Computed values

PET-OMat-S (machine-learned potential) predicts that the (001) surface of CoNiGeSi [P21] (4.5 Å film) has a surface energy of 0.93 J/m².

PET-OMAD-S (machine-learned potential) predicts that Ge<sub>3</sub>Si<sub>2</sub>C(11-20) [P3m1] (5.6 Å thick) has a surface energy of 0.85 J/m².

PBEsol predicts that hexagonal MoP(11-20) (8.0 Å thick) has a surface energy of 2.77 J/m².

PBE gives TiCrP(10-10) [P-62m] (16.6 Å thick) (remark: doubtful) a surface energy of 2.51 J/m².